Calculated properties

Task: estimate the PBEsol on rescaled r2SCAN geometries result for an extra H atom in amorphous W2C (in one cell, at the most stable site, with nearby atoms W 2.04, W 2.05, W 2.12, W 2.12, W 2.18 Å away, without zero-point energy) (remark: not checked against measurements; a learned potential made the glass).
Answer: incorporation energy per atom at the most stable site (H2 gas reference) -0.21 eV

Q: What does LAK on r2SCAN geometries give for B-substituted GaN (P63mc, Ga-site dopant fraction 6.25%, dopant concentration 2.7×10²¹ cm⁻³) (neutral dopants in a periodic supercell, undoped r2SCAN lattice parameters, without SOC) (remark: not checked against measurements)?
A: The VBM energy of the doped crystal relative to the pristine VBM, after alignment at the host cores is 0.045 eV, the fraction of spectral weight preserved at the valence band edge is 94 %, the B contribution to the valence band maximum is 0.1 %, the change in CBM energy due to doping, with the host atom cores as reference is -0.130 eV, the Bloch character retained by the conduction band edge is 94 % and the percentage contribution of boron to the conduction band minimum (CBM) is 3.6 %.

Q: What does LDA give for Pca2₁ HfO2 with Y on 6.25% and Ta on 6.25% of the cation sites (polar-phase (001) in-plane lattice, ε∥ = +2%, this phase in its lowest-energy epitaxial orientation, single quasirandom Hf28Y2Ta2O64 supercell) (remark: not checked against measurements)?
A: The calculated band gap Eg (counting any defect levels) is 3.72 eV.

Q: What does r2SCAN+rVV10 give for a polar o-phase (Pca21) HfO2 (100) film with 6 layers of metal ions and vacuum on both sides (polar c axis, 1×2 lateral cell of 51 Å², no passivation, 1 substitutional Si on Hf in the central layers) (remark: not checked against measurements; includes the doped film's leaving its phase)?
A: The mean bond-vector change far from the dopant atoms is 0.52 Å.

Task: estimate the RPBE result for Mg substituting for Ni at the Σ9 (221)[1-10] symmetric tilt grain boundary in CsCl-type NiAl (one solute atom per 0.74 nm²) (remark: not checked against measurements).
Answer: energy change on moving the solute from a substitutional site in bulk NiAl to the most stable segregation site -0.58 eV

Q: What does r2SCAN ΔSCF give for Pt(Ga) in monoclinic gallium oxide (charge -1, on the Ga site with 6 O at 1.94 to 2.07 Å, atom: O with 2 Ga at 1.79 to 1.86 Å, 2.7 Å from the defect) (remark: such values missed their lab check)?
A: The ΔEB(O 1s) relative to the same site in the perfect lattice is -1.73 eV, the O 1s XPS chemical shift vs. the mean of all oxygen sites in the defect-free crystal is -1.96 eV, the initial-state contribution to the O 1s core-level shift relative to the same site in the perfect crystal is -1.46 eV and the core-hole screening component of the oxygen 1s XPS chemical shift vs. the same crystallographic site in the defect-free crystal is -0.27 eV.

Task: estimate the TASK result for interstitial oxygen near the interface between amorphous SiO2 and the underlying amorphous InGaZnO4 (in a-InGaZnO4, 5.7 Å from interface 1, bonded to 1 In, 1 O and 1 Zn for q = +2, to 2 Ga, 1 In and 1 Zn for q = -2) (remark: one site in one model; the defect moves or rebonds away from this site; not converged with the cell's size; an unsure charge correction; its depth differs with its charge; the same calculation in HSE06 missed its lab check).
Answer: defect effective U parameter centered on charge state +1 -0.02 eV

Q: What does rev-vdW-DF2 give for the band of the bend of OH bonded to Hf (one mode per cell) at the reacting site before the step O-H* + GaEt3 → O-GaEt2* + C2H6 on hydroxylated m-HfO2(-111) with 2.3 terminal and 2.3 bridging OH groups per nm² (cell area 1.3 nm²) (remark: not checked against measurements)?
A: The IR intensity per cell from the dynamic dipole normal to the surface is 23 km/mol.

Task: estimate the collision-limit rate theory on CCSD(T)//ωB97X-D3(BJ) result for the gas-phase ligand exchange MoH(O)2Cl + BH3 → MoH2(O)2 + BH2Cl (remark: not checked against measurements; no saddle was found, and the real rate may be far lower; the pair may be trapped as a complex).
Answer: log10 k∞ at 100 °C (upper limit, k∞ in cm³ molecule⁻¹ s⁻¹) -17.0, log10 k∞ at 200 °C (upper limit, k∞ in cm³ molecule⁻¹ s⁻¹) -15.3, log10 k∞ at 300 °C (upper limit, k∞ in cm³ molecule⁻¹ s⁻¹) -14.2 and log10 k∞ at 400 °C (upper limit, k∞ in cm³ molecule⁻¹ s⁻¹) -13.4

Q: What does transition-state theory on r2SCAN+rVV10 give for the reaction Si-O + HCl → Si-Cl + H-O of one molecule with one Si-O bond in normal-density amorphous SiO2 generated by bond switching (one typical bond, r = 1.62 Å, θ(Si–O–Si) = 127°, nearest neighbors of attacked Si: 4 O, of leaving O: 2 Si) (remark: not checked against measurements; the glass is a bond-switching model; the highest of 2 saddles; rough, as the saddle's unstable mode wasn't resolved; no tunnelling or back reaction)?
A: The pre-exponential factor including the ZPE term at 900 °C (log10 of the value in s⁻¹) is 11.4.

Q: What does HSE06 give for Al on Zn's site next to a vacancy of In in InGaZnO4 (P2/m) (with its cations ordered, on the In site with 6 O neighbours at a mean 2.19 Å, net spin 1 μB at charge +1 and 2 μB at charge 0, in a metastable form at charge +1) (remark: the same atoms are lower as another defect; may be a broken-symmetry spin state; one charge is never the lowest (negative U); the spin is unsure)?
A: The transition level ε(0/+) measured from the VBM is 0.53 eV and the transition level ε(0/+) measured down from the CBM is 2.49 eV.

Task: estimate the HSE06//r2SCAN+rVV10 result for a single Sb adatom on Si(100)-(2×1):H (1 H per Si dimer atom) (remark: the same calculation in r2SCAN+rVV10 missed its lab check on barriers).
Answer: lowest hopping diffusion barrier 1.946 eV and hopping diffusion barrier E_hop along the next-easiest direction after the easiest 2.016 eV

Q: What does harmonic transition-state theory on rev-vdW-DF2 give for the surface step Ru(CO)5* + O* → Ru(CO)4* + CO2* on an Ru(0001) slab carrying 5.0 preadsorbed O atoms per nm² (surface cell area 1.59 nm²) (remark: this method missed its lab check on clean surfaces' barriers; a ligand is bound by another atom than usual; an adsorbed state may be short-lived; the barrier may be far too high, as the path may not begin at the reactant's lowest pose; may be too fast, as any rise to the separated fragments isn't counted)?
A: The base-10 logarithm of the per-site forward rate constant in s⁻¹ at 200 °C and unit coverages is -11.3, the base-10 logarithm of the per-site forward rate constant in s⁻¹ at 300 °C and unit coverages is -6.9 and the base-10 logarithm of the per-site forward rate constant in s⁻¹ at 400 °C and unit coverages is -3.8.

Task: estimate the rev-vdW-DF2 result for HCN adsorbed on Si-terminated NbSi2(10-12) precovered with 2.0 N per nm² (surface cell area 1.53 nm²) (remark: this method missed its lab check on clean surfaces; the surface itself rearranges; the search may have missed a lower arrangement of the layer).
Answer: energy of adsorption (negative = exothermic) -2.11 eV and coverage-induced change in adsorption energy from the clean surface (positive if weaker) 0.07 eV

Q: What does r2SCAN on r2SCAN+rVV10 geometries give for one He atom in amorphous-phase GeSe (at one supercell's bottleneck, with a closest He–Ge contact of 2.47 Å and its centre 1.94 Å from the nearest atom of the empty host) (remark: not checked against measurements; a learned potential made the glass)?
A: The activation energy for permeation, from the gas phase to the top of the easiest path through the glass is 0.74 eV and the energy barrier for diffusion along the easiest path through the glass (highest point minus lowest-energy site) is 0.51 eV.

Task: estimate the LC-ωPBE-D3(BJ)/SMD//B3LYP-D4 result for aqueous H2O2 oxidation of the Si–H bond in the SiGe model cluster Si(GeH3)(SiH3)2–H (reactants plus 3 explicit H2O, etchant conc. 1 M, multistep oxidative route) (remark: this method missed its lab check; the change with temperature is unreliable).
Answer: per-bond log10 TST rate (rate in s⁻¹) for 1 M etchant at T = 80 °C -13.2

Q: What does r2SCAN give for Br(i) diffusion in TiAl3 (titanium trialuminide) (#139) (highest transition state on the 3D diffusion pathway, Br neighbors Al ×4 and Ti ×2, host Al moved off-lattice, with Br dislodging one Al and taking its place in the equilibrium geometry)?
A: The minimum Br-Al distance is 2.29 Å, the minimum Br-Ti distance is 2.53 Å, the off-center displacement of Br from the vacancy at the nearest ideal Al site is 1.35 Å and the bromine hopping distance is 2.15 Å.

Q: What does PBEsol give for Ar(i) in rock-salt magnesium oxide (lowest-energy state along the hop path) (remark: a rival form or path lies close; not checked against measurements)?
A: The relaxation volume of the defect with charge 0 is 34.3 Å³.

Q: What does r2SCAN+rVV10 give for a polar o-phase (Pca21) Hf0.5Zr0.5O2 (100) film with 6 layers of metal ions and vacuum on both sides (polarization along c, layer-ordered Hf/Zr, 1×2 surface cell, clean faces, 2 Dy on Hf sites and 1 O vacancy per 51 Å², dopants in the second cation layer on the side whose vacuum level was lower in the undoped film) (remark: not checked against measurements; the doped film is only metastable)?
A: The mean bond-vector displacement upon doping in cation plane 1, counted from the undoped film's higher-vacuum-level face is 0.01 Å, the mean bond-vector displacement upon doping in cation plane 2, counted from the undoped film's higher-vacuum-level face is 0.01 Å, the mean bond-vector displacement upon doping in cation plane 3, counted from the undoped film's higher-vacuum-level face is 0.03 Å, the mean bond-vector displacement upon doping in cation plane 4, counted from the undoped film's higher-vacuum-level face is 0.12 Å, the mean bond-vector displacement upon doping in cation plane 5, counted from the undoped film's higher-vacuum-level face is 0.34 Å and the mean bond-vector displacement upon doping in cation plane 6, counted from the undoped film's higher-vacuum-level face is 0.43 Å.

Q: What does r2SCAN+rVV10 on r2SCAN geometries give for a single Y interstitial in H-free a-SiOC containing 9% C (electron chemical potential at midgap) (remark: not checked against measurements; the glass is a bond-switching model)?
A: The stable charge state q is 1 e.

Q: What does HSE06 ΔSCF on r2SCAN+rVV10 geometries give for a C atom (bonded to H and 2 C) of intact adsorbed 2,2,6,6-tetramethyl-3,5-heptanedione (enol) on non-crystalline Al2O3 carrying 7.2 OH per nm² of surface (surface coverage 0.45 nm⁻²) (remark: its lab check passed, but had no case like this; one small patch, and a learned potential made the glass; the surface is metastable, as it has a lower form)?
A: The C 1s BE (vs. E_vac of the adsorbate-free surface, one-point calibration to experiment) is 290.09 eV.

Q: What does HSE06 on r2SCAN geometries give for a Ga atom (neighbours O at 1.79, 1.80, 1.88 and 1.90 Å; nearest metal Ga at 3.12 Å; 2.42 Å from the defect) at interstitial H (charge +1; as a hydroxyl; nearest metals Ga at 2.4 Å, Ga at 2.5 Å, Zn at 2.9 Å, In at 3.1 Å and Ga at 3.2 Å) in amorphous In-Ga-Zn oxide (In:Ga:Zn = 1:2:1) (remark: such values missed their lab check; a learned potential made the glass)?
A: The quadrupole interaction constant C_Q of the ⁷¹Ga nucleus is 15.2 MHz and the η (EFG) is 0.86.

Q: What does rev-vdW-DF2 give for H loss from adsorbed Co(CH2CHCH2)(CO)3 to give Co(CH2CHCH)(CO)3* and H* on the Co/Si termination of CoSi(100) after preadsorption of 5.1 I atoms nm⁻² (surface cell area 1.56 nm²) (remark: this method missed its lab check on clean surfaces' barriers; it binds differently on the clean surface)?
A: The change in transition-state energy from the clean surface, with both energies relative to the gas is 2.79 eV.

Q: What does r2SCAN+rVV10 give for W adatom at a close-packed Ta(110) step (remark: this method missed its lab check on barriers; the program warned about an electronic state; the slab's magnetism may be an artefact)?
A: The terrace hopping barrier, upper terrace is 0.744 eV, the step-down diffusion barrier via the hopping mechanism, relative to the upper-edge site is 2.467 eV and the interlayer diffusion barrier by the exchange (push-out) mechanism, from the upper step edge is 0.238 eV.

Task: estimate the r2SCAN result for interstitial Cl in MgZnO2 (Pmc21) (an ordered alloy) (remark: the guest may have taken a host atom's site).
Answer: distance between Cl and its nearest neighbor Zn in the +1 charge state 2.36 Å, distance between Cl and its nearest neighbor Zn in the 0 charge state 2.35 Å and distance between Cl and its nearest neighbor Zn in the -1 charge state 2.32 Å

Task: estimate the DD-PBE0 on HSE06 geometries result for the H(i)-Ti(Al) complex in wurtzite aluminum nitride (#186) (charge -1, spin 1/2, about Cs symmetry, nucleus: Ti with 1 H at 1.73 Å and 4 N at 1.99 to 2.13 Å, part of the defect and with the most spin) (remark: transition-metal guests' couplings missed their lab check; much of the isotropic part may be the PAW potential's error; the orbital term is left out, and may be large).
Answer: isotropic HFCC of titanium-47 35.7 MHz

Q: What does r2SCAN give for V(Ge) in alpha-quartz germanium dioxide (#152) (total magnetization (μB): 0 for q = -2, 1 for q = -3, metastable minimum for q = -2) (remark: a lower electronic state was found; one charge is never the lowest (negative U); an unsure charge correction; such energies were too low in their lab check)?
A: The vertical absorption energy for exciting an electron from the defect at charge -3 to the conduction band is 3.64 eV and the classical (Franck-Condon) emission energy for radiative hole capture at charge -3 is 0.58 eV.

Task: estimate the harmonic transition-state theory on RPBE//rev-vdW-DF2 result for the decomposition of Si3H8* to SiH3SiHSiH3* + H* over silicon-terminated TaSi2(10-12) with preadsorbed bromine (7.9 atoms/nm²) (surface cell area 1.53 nm²) (remark: the surface itself rearranges; an adsorbed state may be short-lived; the layer has a lower arrangement that the search missed; the layer rearranges into a higher form than its reference, and a lower one may exist; may include a further rebuilding of the surface; only an estimate, as no saddle converged).
Answer: log10 of the reverse rate coefficient in s⁻¹ per surface site at 300 °C, for unit coverages of the reacting species 2.7

Q: What does r2SCAN+rVV10 on rev-vdW-DF2 geometries give for an ordered monolayer of the phosphonic acid C6H2F5O3P (R-PO(OH)2 → RPO3H* + ½ H2, R = pentafluorophenyl) on bare Pt(111) (3.75 molecules per nm², 2 per cell) (remark: not checked against measurements)?
A: The bare-substrate work function is 5.84 eV.

Q: What does PW6B95-D3(BJ)//ωB97X-D3(BJ) give for the reaction of Sc(N(CH3)2)3 with Si2H6 in the gas phase to give ScH(N(CH3)2)2 and CH3N(CH3)SiH2SiH3 (remark: not checked against measurements)?
A: The enthalpy change from reactants to products at 298 K is 60.4 kJ/mol.

Q: What does CCSD(T) with measured sublimation enthalpies give for the reaction Cu(hfac)(vtms)(g) + 1/2 SiH4(g) → Cu(s) + 1/2 SiH3OC(CF3)(CHC(CF3)(O))(g) + 1/2 Hhfac(g) + vtms(g) (Hhfac: hexafluoroacetylacetone (enol), hfac: hexafluoroacetylacetonate, vtms: vinyltrimethylsilane, SiC5H12)?
A: The 298 K reaction enthalpy is 0.22 eV.

Q: What does LC-ωPBE-D3(BJ)/SMD//B3LYP-D4 with no outer waters give for the aqueous conversion of [Ce(C3H6NO3)(H2O)6]²⁺ (capped square antiprismatic, doublet, ligand bound by 1 alcohol OH, 1 amine N and 1 carboxyl O, protonated at coordinated alcohol O) to [Ce(C3H6NO3)(H2O)5]²⁺ (dodecahedral, doublet, ligand bound by 1 alcohol OH, 1 amine N and 1 carboxyl O, protonated at coordinated alcohol O) (balanced by liquid water; ligand, in any protonation state: L-serinate) (remark: not checked against measurements)?
A: The standard free energy change ΔG° at 25 °C is -2.6 kJ/mol.